- hexagonal close-packed Mg, +3% (10-10) biaxial strain: r2SCAN density of electronic states g(E) within roughly 0.2 eV on either side of the Fermi level 0.384 states/eV per atom, mean in-plane stress σ<sub>∥</sub> (positive = tensile) 2.131 GPa